Calculated properties

| Crystal | Symmetry | Case | Functional | Remark | Result |
|---|---|---|---|---|---|
| Ag1 Sc1 Sn1 Zn1 | Pmmm | - | DFT-r2SCAN | - | electronic DOS in a window of about ±0.2 eV centered on the Fermi energy 0.460 states/eV per atom; average Fermi velocity 6.510 10⁵ m/s; orientationally averaged unscreened plasma frequency 5.660 eV; direction-averaged resistivity scaling figure of merit (ρ_0λ) 11.59 10⁻¹⁶ Ω m² |
| Nb2SnS6 | P-3m1 | - | PBEsol+SOC | - | electronic DOS in a window of about ±0.2 eV centered on the Fermi energy 0.486 states/eV per atom |
| F6 Fe1 Pb1 | R-3 | cell parameters taken from FeSnF6 | MS-PBEl | - | electronic DOS in a window of about ±0.2 eV centered on the Fermi energy 0.138 states/eV per atom; spin polarization ratio near the Fermi energy -53.44 %; maximum spin magnetic moment on a single atom 4.097 Bohr magnetons |
| Sc2C | Pnnm | - | DFT-r2SCAN | - | electronic DOS in a window of about ±0.2 eV centered on the Fermi energy 0.711 states/eV per atom |
| NiInBi | P63mc | - | DFT-HSE06 | - | electronic DOS in a window of about ±0.2 eV centered on the Fermi energy 0.427 states/eV per atom; shear modulus (VRH average) 24.98 GPa; E_Hill 66.87 GPa; single-crystal elastic constant C11 103.3 GPa; single-crystal elastic constant C12 63.69 GPa; single-crystal elastic constant C13 46.07 GPa |
| Y2CoRu3P4 | C222 | -1% biaxial strain in the (001) plane | vdW-DF3-opt2 | - | electronic DOS in a window of about ±0.2 eV centered on the Fermi energy 0.519 states/eV per atom |
| Se4 Ta1 | P4/mcc | - | WC | doubtful | electronic DOS in a window of about ±0.2 eV centered on the Fermi energy 0.271 states/eV per atom |
| Sc2IrAg | Fm-3m | - | DFT (LDA) | - | electronic DOS in a window of about ±0.2 eV centered on the Fermi energy 0.616 states/eV per atom; average Fermi velocity 4.732 10⁵ m/s |